Computed values

compound; space group; system; method; remark; result
In-Ga-Zn oxide (amorphous, 1:3:6 metal atomic ratio); -; "Zn atom (with a share of the trapped electrons; neighbours O at 1.93 and 1.98 Å; nearest metal Zn at 2.47 Å; 1.63 Å from the defect) at an O vacancy holding one H (charge -1; as H on metal; the missing O was bonded to 1 Ga and 3 Zn; nearest metals Zn at 1.4 Å, Zn at 1.4 Å, Zn at 1.6 Å, Zn at 3.4 Å and Zn at 3.4 Å)"; LAK on r2SCAN geometries; "such values missed their lab check; a learned potential made the glass; metals trap two of the electrons, and in HSE06 such forms are almost never as stable as charge +1"; "⁶⁷Zn NQCC (C_Q) 45.3 MHz; η_Q 0.35"
gaseous TaCl5; -; 10 Pa in 100 Pa of N2; unimolecular rate theory on r2SCAN-D4//PBE0-D3(BJ); the same calculation in ωB97M-V missed its lab check on main-group rates; "upper-limit log10 k_tot (k_tot in s⁻¹), single-step unimolecular dissociation, all channels, 100 °C -33.3; upper-limit log10 k_tot (k_tot in s⁻¹), single-step unimolecular dissociation, all channels, 200 °C -22.6; upper-limit log10 k_tot (k_tot in s⁻¹), single-step unimolecular dissociation, all channels, 300 °C -15.7; upper-limit log10 k_tot (k_tot in s⁻¹), single-step unimolecular dissociation, all channels, 400 °C -10.8; T(k_tot,upper = 0.01 s⁻¹) for one-step unimolecular decomposition 755 °C"
Y-doped wurtzite AlN with Y on 16.7% of cation sites; -; (0001) film at -1% biaxial strain, one quasi-random Al40Y8N48 cell, uniform polarization reversal through the layered hexagonal structure; DFT (PBEsol); -; spontaneous polarisation along c, taken as half the switched charge 124.6 μC/cm²
zincblende GeSi; -; vacant Si site, an ordered alloy, charge -2, spin 1, about C3v symmetry, nucleus: Si with 4 Ge at 2.40 Å, 6.2 Å from the atom with the most spin, mean of 3 alike; PBEsol on HSE06 geometries; the ground state is unsure; Voronoi spin population of the atom 0.012 electrons
β-Si3N4; P63/m; Si on N's site next to a vacancy of N, charge +2, on the N site with 3 Si at 1.73 to 1.74 Å and the N site with 3 Si at 1.73 Å, atom: Si with 1 N at 1.91 Å and 3 Si at 2.18 to 2.19 Å, part of the defect; r2SCAN meta-GGA; leaves out electrons in basins with no nucleus; "net Bader charge on Si in the ground state 1.76 e; change in Si Bader charge relative to the perfect crystal -1.32 e"
a free-standing (001) film of 6 cation layers cut from polar orthorhombic (Pca21) Hf0.5Zr0.5O2; -; polar axis c, Hf and Zr in alternate planes, with 2 × (O replaced by NH) on each face per 26 Å² cell, faces named by its polarization as cut; one-shot HSE06 on r2SCAN+rVV10 orbitals and geometries; "not checked against measurements; the film left that phase as it relaxed, and what it became depends on the search"; "excess energy normalised to surface area, averaged over both sides, taking the crystal and free NH3 and H2O at 0 K as zero 2.511 J m⁻²; relative energy (references: monoclinic P21/c bulk, free NH3 and free H2O, 0 K) 757.4 meV per cation"
GaP; -; vacancy–vacancy complex (Va_{Ga}–Va_{P}), charge +1, spin 1/2, about Cs symmetry, nucleus: P with 4 Ga at 2.36 to 2.38 Å, 3.86 Å from the atom with the most spin, mean of 2 alike; PBEsol on HSE06 geometries; "the isotropic part lacks core polarization; in a test radical the isotropic part was over 25% off the all-electron value"; "isotropic hfcc a(³¹P) 27.9 MHz; ³¹P anisotropic hyperfine coupling constant b (A∥ = a + 2b) 17.3 MHz"
InP; -; vacant P site, charge 0, spin 1/2, about D2d symmetry, nucleus: P with 4 In at 2.55 to 2.57 Å, 2.57 Å from the atom with the most spin, mean of 8 alike; DD-PBE0 on HSE06 geometries; "this charge is never the stable one; a mean over unlike nuclei or directions"; Voronoi spin population of the atom 0.040 electrons
low-density amorphous structure of InGaZnO4 at 5.53 grams per cubic centimetre; -; "In atom (neighbours O at 2.03, 2.05, 2.07 and 2.13 Å; nearest metal Zn at 3.11 Å; 2.36 Å from the defect) at an O vacancy (charge +2; the missing O was bonded to 2 In and 1 Ga; nearest metals In at 2.4 Å, In at 2.5 Å, Ga at 2.9 Å, Ga at 3.0 Å and Zn at 3.1 Å)"; r2SCAN meta-GGA; "such values missed their lab check, which had only other elements; a learned potential made the glass"; "C_Q(¹¹⁵In) -315 MHz; η_Q 0.57"
Ti-substituted Pca2₁ HfO2, 6.25% of cation sites; -; (111) film at +2% biaxial strain, one quasi-random Hf30Ti2O64 cell, single domain, axis 1 the long one and 3 along the polarization as counted from fluorite; r2SCAN+rVV10; not checked against measurements; d33,f (clamped film, out-of-plane) -1.25 pm/V
gas-phase reaction ZnMe2(thf) → ZnMe2 + THF; -; thf: tetrahydrofuran; PBE0-D3(BJ); -; "Zn-O internuclear distance to the outgoing ligand in the undissociated reactant 2.422 Å; Wiberg-Mayer bond order to the leaving group (total) 0.05; relaxed force constant (1/compliance constant) of the scissile bond 14 N/m; net Bader charge on the leaving group in the reactant 0.02 e; vertical electronic dissociation energy (unrelaxed fragments) 37 kJ/mol"
SiF3(ads) → SiF2(ads) + F(ads) on Ni-terminated δ-Ni2Si(100) (axes b < a < c); -; -; r2SCAN+rVV10//rev-vdW-DF2; not checked against measurements; reaction energy for separately adsorbed reactants and products 0.68 eV